DFT results

When the point defect Mg_In in bixbyite In₂O₃ (Ia3̄, #206) (charge +1, spin 1, on the In site with 6 O at a mean 2.19 Å, about C1 symmetry, nucleus: In with 6 O at 2.12 to 2.32 Å, 4.28 Å from the atom with the most spin) is calculated with HSE06 (remark: a lower, rearranged state exists; the isotropic part lacks core polarization), the principal ¹¹⁵In hyperfine value (smallest in size) is -58.9 MHz, the principal ¹¹⁵In hyperfine value (middle in size) is -63.3 MHz and the principal ¹¹⁵In hyperfine value (largest in size) is -64.1 MHz. When an O atom (bonded to 2 In, 1 Ga and 1 Zn; 2.58 Å from the defect) at an O vacancy holding one H (charge +1; as H on metal; the missing O was bonded to 2 In and 2 Zn; nearest metals In at 2.0 Å, Zn at 2.2 Å, Zn at 2.2 Å, In at 2.6 Å and Zn at 3.2 Å) in amorphous InGaZnO4 is calculated with LAK on r²SCAN geometries (remark: such values missed their lab check; a learned potential made the glass), the quadrupole coupling C_Q of ¹⁷O is -2.43 MHz.